Crystal & Symmetry & Method & Minimum direct quasiparticle gap within a single spin channel (G_0W_0, HSE06 starting point) [eV] & Spin splitting of the conduction band edge (HSE06+G0W0) [eV] & Bandgap from single-shot GW on top of HSE06 [eV] & Valence band edge spin splitting (HSE06+G0W0) [eV] \\
\hline
LiNi3O4 & C2/m & G0W0@HSE06 & 2.44 & 0.66 & 1.97 & 0.37 \\
Li2VF5 & C2/c & G0W0@HSE06 & 6.51 & 0.00 & 6.48 & 0.00 \\
SnV2O6 & C2/m & G0W0@HSE06 & 2.40 & 0.00 & 2.36 & 0.00 \\
AlVO3 & R-3 & G0W0@HSE06 & 3.49 & 0.00 & 3.43 & 0.00 \\
CuNi3O4 & Cmmm & G0W0@HSE06 & 3.81 & 0.00 & 3.60 & 0.00 \\
MgFe2Cr3O8 & R3m & G0W0@HSE06 & 2.50 & 0.00 & 2.49 & 0.00 \\
CaV3O5 & P21/m & G0W0@HSE06 & 1.21 & 0.00 & 1.21 & 0.00 \\
V3MoO6 & R3 & G0W0@HSE06 & 2.12 & 0.00 & 2.07 & 0.00 \\